Simulation summary

CGa2NiW3 [Fd-3m, No. 227] by DFT (PBEsol) => shear modulus 133 GPa, Young's modulus 344 GPa
LaO4Y2 [R-3m, No. 166] by r2SCAN meta-GGA => shear modulus 53 GPa, Young's modulus 141 GPa
Cu4InO8Zn2 [I4/mmm, No. 139] by r2SCAN meta-GGA => shear modulus 37 GPa, Young's modulus 102 GPa
Ni4VO8 [R3m] by r2SCAN meta-GGA => shear modulus 50 GPa, Young's modulus 133 GPa
MgNiO6Si2 [P21/c, No. 14] by r²SCAN+U => shear modulus 76 GPa, Young's modulus 189 GPa
Ag3Sn5P6 [I-43m] by r2SCAN meta-GGA => shear modulus 30 GPa, Young's modulus 76 GPa
O3PdTi [R-3, No. 148] by r²SCAN+U => shear modulus 67 GPa, Young's modulus 180 GPa
Li2CaMg2ON2 [R-3m] by r²SCAN+rVV10 => shear modulus 81 GPa, Young's modulus 193 GPa
Bi2Ni3Sn [P63/mmc, No. 194] by r2SCAN meta-GGA => shear modulus 24 GPa, Young's modulus 63 GPa
CsSi25As3 [P3m1] by r2SCAN meta-GGA => shear modulus 37 GPa, Young's modulus 96 GPa
CdO14Pb3Ru4 [C2, No. 5] by r2SCAN meta-GGA => shear modulus 78 GPa, Young's modulus 197 GPa
Ag11O36V12 [C2, No. 5] by r²SCAN+U => shear modulus 10 GPa, Young's modulus 27 GPa